DFT results

Hydridodimethylaluminium adsorbed on a full inhibitor layer of aniline (bound by aniline → C6H6N* + ½ H2; 5.4 per nm²) on clean Cu(111) (1.48 nm² periodic slab model) was studied in r2SCAN+rVV10 (remark: not checked against measurements), where its adsorption energy for molecular (undissociated) adsorption, negative if favourable equals -0.43 eV.
Within optB88-vdW//r2SCAN+rVV10, bis(ethylbenzene)molybdenum adsorbed on Si(100)-(2×1), with one Cl on each dimer atom (1.18 nm² cell) (remark: not checked against measurements; a structure isn't fully relaxed; an electron probably moves on adsorption) is found to have an adsorption energy for molecular (undissociated) adsorption, negative if favourable of -1.35 eV.
The reaction O-H* + TiI4 → O-TiI3* + HI at a full inhibitor layer of (dimethylamino)trimethylsilane (bound by SiMe3(NMe2) + H* → SiC3H9* + C2H7N; 0.7 per nm²) on methylated amorphous SiO2 (a model of SiOCH), with 2.8 Si-CH3 and 1.4 OH per nm² (1.45 nm² cell) was studied in optB88-vdW//r2SCAN+rVV10 (remark: not checked against measurements; one patch of a glass that a learned potential made; the slab may have a lower form), where its transition-state level, with the zero of energy at the separated reactants equals 0.27 eV, its activation energy E_a referenced to the adsorbed state equals 1.09 eV, its ΔE‡ shift of the TS level by the inhibitor (inhibited − uninhibited, best site on each) equals 0.54 eV, its reaction energy from the separated reactants to the adsorbed products equals -0.28 eV and its E(separated products) − E(separated reactants) equals 0.21 eV.
Within transition-state theory on r2SCAN+rVV10, (ethylcyclopentadienyl)(pyrrolyl)ruthenium adsorbed on a full inhibitor layer of butanethiol (bound by BuSH → C4H9S* + ½ H2; 5.6 per nm²), less one molecule per cell, on bare TiN(100) (1.78 nm² cell) (remark: not checked against measurements; the reference layer relaxed to a lower form; with estimated vibrations) is found to have a log10(k_des/s⁻¹) for molecular desorption at 150 °C of 12.6.
Within transition-state theory on rev-vdW-DF2//r2SCAN+rVV10, ZrCl4 adsorbed on a full inhibitor layer of butanethiol (bound by BuSH + OH* → C4H9S* + H2O; 3.3 per nm²) on OH-terminated amorphous HfO2 (6.7 OH nm⁻²) (1.19 nm² periodic slab model) (remark: not checked against measurements; one patch of a glass that a learned potential made; with estimated vibrations) is found to have an Arrhenius desorption activation energy of the intact molecule at 250 °C of 1.29 eV, a log10(k_des/s⁻¹) for molecular desorption at 150 °C of 3.7, a log10(k_des/s⁻¹) for molecular desorption at 250 °C of 6.6 and a log10(k_des/s⁻¹) for molecular desorption at 350 °C of 8.6.
The reaction N-H* + Mo(PhEt)2 → N-Mo(PhEt)(PhEt·H)* (Mo(PhEt)2 = bis(ethylbenzene)molybdenum) on amorphous Si2N2O with 1.7 NH2, 3.4 OH and 3.4 NH per nm² (1.18 nm² cell) was studied in ωB97M-V//r2SCAN+rVV10 (remark: not checked against measurements; its edge-sharing tetrahedra may be unusually reactive; one patch of a glass that a learned potential made; the slab has a lower form), where its reaction energy from the separated reactants to the adsorbed products equals 1.03 eV.
The reaction Ru(tmm)(CO)3 → C7H5O3Ru* + H* (by C-H scission; Ru(tmm)(CO)3 = tricarbonyl(trimethylenemethane)ruthenium) at a full inhibitor layer of diethyl disulfide (bound by Et2S2 → 2 C2H5S*; 2.5 per nm²) on clean Ru(0001) (1.57 nm² periodic slab model) was studied in r2SCAN+rVV10 (remark: not checked against measurements; an unconfirmed saddle; the inhibitors move aside, over an unknown barrier), where its transition-state level, with the zero of energy at the separated reactants equals 0.68 eV, its activation energy E_a referenced to the adsorbed state equals 1.09 eV and its ΔE‡ shift of the TS level by the inhibitor (inhibited − uninhibited, best site on each) equals 4.31 eV.
Within transition-state theory on ωB97M-V//r2SCAN+rVV10, the reaction Ru(EtCp)2 → Ru(EtCp)* + EtCp* (Ru(EtCp)2 = bis(ethylcyclopentadienyl)ruthenium) at a full inhibitor layer of aniline (bound by aniline → C6H6N* + H*; 2.7 per nm²), less one molecule per cell, on bare noncrystalline Al2O3 (surface cell area 1.11 nm², p = 10 Pa) (remark: not checked against measurements; an unconfirmed saddle; crowded by its periodic images; one patch of a glass that a learned potential made; with estimated vibrations) is found to have a base-10 logarithm of the unimolecular rate constant from the adsorbed state in s⁻¹ at 250 °C of -28.2.